DFT results

With r²SCAN on r²SCAN+rVV10 geometries, we obtain for an O atom (bonded to O, and to 2 Hf of the surface) of intact adsorbed O3 on clean m-HfO2(001) (0.95 nm⁻² coverage) (remark: the surface is metastable, as it has a lower form; at best metastable, as a reacted form is lower; a bond of the surface opens; less sure, as electrons probably drifted into a level that the hole pulls down) a Bader charge of O (with the core hole, counting its charge) of -0.49 e and an adsorbate's gain of Bader electrons with the core hole (which overstates the charge transfer) of 0.45.
With r2SCAN meta-GGA, we obtain for the Ta_Zr-Ge_Zr complex in m-zirconium(IV) oxide (charge -1, atom: O with 1 Ta at 2.07 Å and 2 Zr at 2.15 to 2.17 Å, 2.1 Å from the defect) a Bader charge of O (ground state) of -1.29 e and a change in the Bader charge of O (from the perfect crystal) of 0.07 e.